DFT results

| Formula | Symmetry | System | Functional | Remark | Result | experimental value |
|---|---|---|---|---|---|---|
| InAgTe2 | P-421m | (100) surface, 3.7 Å film | r2SCAN+D3(BJ) | - | ionization potential 5.22 eV | - |
| monoclinic Cd1 O4 Zn3 | Cm | - | PBE | - | volume 13.3 Å³ per atom | - |
| 4H-germanium (0001) surface | P6_3/mmc | H-terminated 13.4 Å slab | HSEsol | - | theoretical smallest direct gap 0.726 eV | - |
| monoclinic Al3 Hg2 In1 Se8 | C2 | - | PBEsol | - | hole mass (harmonic mean over directions) 0.297 m_e; energy of mixing from HgIn2Se4 and HgAl2Se4 in the I-4 structure 1.417 meV/atom | - |
| tetragonal Pb1 S1 Se3 Sn3 | P4/mmm | - | r²SCAN | - | bulk modulus 55 GPa | - |
| tetragonal Bi1 Sr2 (100) surface | I4/mmm | 10.1 Å slab | PBE | doubtful: it includes the strain energy of another functional's geometry | surface energy 0.43 J/m² | - |
| AgGaTe2 | I-42d | Ti substituting for Ga, 1 in 8 | MACE-MPA-0 (machine-learned potential) | - | substitution energy -0.14 eV | - |
| B2 CaCd (110) surface | - | 8.0 Å slab | PBEsol | - | surface energy 0.72 J/m² | - |
| hexagonal Ca1 Cu5 | P6/mmm | - | revTPSS | - | density of states within about 0.4 eV of the Fermi level 0.394 states/eV per atom | - |
| greenockite (cadmium sulphide) | - | (10-10) face, 14.3 Å slab | PBEsol | - | ionization potential 5.93 eV | CdS (P63mc): ionisation energy = 7.21 eV |
| RuCoPtNi | P4mm | (110) surface, 3.7 Å film | r²SCAN | doubtful: it includes the strain energy of another functional's geometry | surface energy 2.38 J/m² | - |
| tetragonal N2 Ti1 Zr1 (110) surface | P4/mmm | 4.5 Å slab | rVV10 | - | work function 3.08 eV | - |